Simulation summary

La4SnAs2Se (space group P2/m) was studied in r²SCAN+rVV10, where its maximum ρλ over the transport axes equals 102 ×10⁻¹⁶ Ω m².

Within r²SCAN+rVV10 shifted to the HSE06 gap, Se2Br (space group C2/m) is found to have a calculated absorption onset relative to the band gap of 0.56 eV, a direct absorption onset at α = 10 μm⁻¹ of 2.50 eV, a direct-transition absorption coefficient α(589 nm) of 3.3 per μm and a photovoltaic efficiency limit of a 0.5 μm film from direct optical transitions of 17.2 %.

Within r²SCAN, La2VPt3Ge4 (space group P-4m2) is found to have an electronic DOS at the Fermi energy of 0.27 per eV per atom.

Nb2LaN4 (space group Cmcm) was studied in r²SCAN, where its La-site Vzz equals -7.68 ×10²¹ V/m², its asymmetry parameter η of the La EFG tensor equals 0.36, its modulus of the lanthanum nuclear quadrupole coupling e²Qq/h equals 38.3 MHz, its highest pure quadrupole resonance frequency of lanthanum equals 8.09 MHz, its Nb-site Vzz equals -9.40 ×10²¹ V/m² and its asymmetry parameter η of the Nb EFG tensor equals 0.02.

Within r²SCAN, Pb3CuY5 (space group P6_3/mcm) is found to have a 6p orbital population per Pb atom (occupied states) of 3.2 and a mean energy of the filled lead 6p states measured from the Fermi level of -2.12 eV.

ZrRh5As (space group P4/mmm) was studied in r²SCAN, where its interband ε2 at 0.5 eV equals 63, its interband ε2 at 0.75 eV equals 45, its interband ε2 at 1 eV equals 40, its interband ε2 at 1.25 eV equals 30, its interband ε2 at 1.5 eV equals 22 and its interband ε2 at 2 eV equals 21.

Within r²SCAN+rVV10 shifted to the HSE06 gap, In4Hg3Cl4 (space group Amm2) is found to have a refractive index n along [100] at λ = 589 nm of 3.60, a n (E ∥ b, λ = 589 nm) of 4.76 and a nc(589 nm) of 3.27.

Within r²SCAN+rVV10, Ag3LaSe3 (space group R-3) is found to have a second-order elastic constant C15 of 4.6 GPa.

Within r²SCAN, SrCa3Ir (space group C2/m) is found to have a nearest-neighbour Ca–Ir distance of 2.80 Å and a nearest-neighbour Sr–Ir distance of 2.94 Å.

Al2RhMn (space group P4/mmm) was studied in r²SCAN, where its unscreened plasma energy of the conduction electrons equals 5.14 eV, its lowest principal unscreened plasma frequency equals 4.44 eV, its lowest-energy plasmon equals 19.38 eV, its localized surface plasmon resonance quality factor −ε1/ε2 at 633 nm equals 0.05, its solar absorptance of an opaque sample equals 45 % and its T_vis of a 10 nm film equals 33 %.

Ga2YSr (space group P4/mmm) was studied in r²SCAN, where its orbital-resolved DOS at EF for Sr 4d (eV⁻¹ per Sr atom) equals 0.31, its orbital-resolved DOS at EF for Y 4d (eV⁻¹ per Y atom) equals 0.56, its orbital-resolved DOS at EF for Ga 4s (eV⁻¹ per Ga atom) equals 0.055 and its orbital-resolved DOS at EF for Ga 4p (eV⁻¹ per Ga atom) equals 0.37.

W2AgYO8 (space group P-1) was studied in r²SCAN+SOC, where its r2SCAN band gap with spin-orbit coupling equals 1.92 eV.

Sc4SbTe3 (space group Cmmm) was studied in r²SCAN+rVV10, where its B0 equals 69 GPa.

Within r²SCAN, Sr4Ba (space group C2/m) is found to have a formation energy from the elements of -0.02 eV per atom.

Within HSE06, Gd2CuS2O14Te2 (space group P-1) is found to have a calculated minimum vertical gap between the valence and conduction bands of 4.39 eV and a calculated SOC-corrected band gap of 4.36 eV.

Zn3HgO4 (space group Pmn2_1) was studied in HSE06, where its calculated minimum vertical gap between the valence and conduction bands equals 1.23 eV, its calculated SOC-corrected band gap equals 1.22 eV and its calculated spin-orbit-corrected direct band-gap energy equals 1.22 eV.